First-principles data

Formula	Symmetry	System	Functional	Remark	Result
Co3Si	No. 194	titanium substituting for silicon (Ti_Si), substituted fraction x = 1/6	DFT (PBEsol)	-	density of states within about 0.4 eV of the Fermi level 1.346 states/eV per atom
Cs4TeHI	No. 107	(100) face, t_film = 8.5 Å	hybrid DFT (HSE06)	-	computed smallest direct gap 1.227 eV
TaW2Mo	No. 44	(010) face, t_film = 6.7 Å	hybrid DFT (HSE06)	-	work function 4.89 eV
Pd4Si	No. 43	-	hybrid DFT (HSE06)	-	formation energy -0.57 eV per atom
BaAu2Ga2	No. 129	indium substituting for gallium (In_Ga) (4-fold site), substituted fraction x = 1/16	DFT (PBEsol)	-	substitution energy 0.13 eV
Mg3Y3PdCuGa	No. 143	neutral interstitial yttrium (Y_i), 27 atoms per supercell, pure elements as reference	DFT (PBEsol)	-	formation energy 3.26 eV
GaAl4N2As3	No. 160	-	hybrid DFT (HSE06)	doubtful: it includes the strain energy of another functional's geometry	formation energy -0.42 eV per atom
HfSbTe4	C2/m	-	HSE03	-	density of states within about 0.2 eV of the Fermi level 0.373 states/eV per atom
2H-tin disulfide	-	nanosheet, thickness 1 layer	PET-OMat-S+D3(BJ) (machine-learned potential)	-	cleavage energy 0.31 J/m²
Ag2MoBr6	-	nanosheet	hybrid DFT (HSE06)	-	density of states within about 0.4 eV of the Fermi level 0.212 states/eV per atom; spin polarisation near the Fermi level 34.63 %; largest spin moment on one atom 1.730 μB
LaRu2Ga3	No. 191	neutral missing lanthanum atom (v_La), 36 atoms per supercell, pure elements as reference	PET-OMAD-S (machine-learned potential)	-	formation energy 2.88 eV
Hf3ZrTi2N6	No. 1	neutral missing hafnium atom (v_Hf) (site 2 of 3), supercell size: 36 atoms	GAM	-	density of states within about 0.4 eV of the Fermi level 0.326 states/eV per atom